vdW-DF2 run on Fe2Si [P4/mmm], (101) surface, 10.5 Å film finished: work function = 4.37 eV
HSE run on Ge1 Ni1 Ta2 [P2₁/m], (100) facet, 9.6 Å film finished: work function = 3.63 eV
rev-vdW-DF2 run on Ge3 Pd2 [Pnma], (100) facet, 8.4 Å film finished: work function = 4.93 eV
LDA run on Ti1 V1 [P4/nmm], (001) facet, 12.9 Å film finished: work function = 3.72 eV
MS-PBEl run on Au1 Bi1 In1 Ni3 [P3m1], (112̄0) facet, 8.8 Å film finished: work function = 4.33 eV
optPBE-vdW run on MgZr2Au3, (101) film, about 12 Å thick ({301} on the underlying tetragonal axes) finished: work function = 4.15 eV
r²SCAN run on Fe5 Ge1 Ni6, slab cut parallel to the (001) plane, about 10 Å thick (on the ordered crystal's own axes), with Mn for the outermost Fe finished: work function = 4.30 eV
optB88-vdW run on Hf6 N1 Zr2 [Fm3̄m], (111) facet, 15.4 Å film finished: work function = 4.85 eV